| Compound | Space group | Case | Functional | Remark | Result |
|---|---|---|---|---|---|
| orthorhombic Cu₂HgGeS₂Te₂ | Fmm2 | (010) in-plane biaxial strain of +0.8% | r²SCAN+SOC | - | density of states N(E) averaged over approximately EF ± 0.2 eV 0.066 states/eV per atom; energy relative to the unstrained structure 1.061 meV/atom; avg. in-plane stress (+ = tension) 0.862 GPa |
| TaSn3S5TeSe2 | Pm | - | DFT-LDA | doubtful: it includes the strain energy of another functional's geometry | ΔEf -0.52 eV per atom |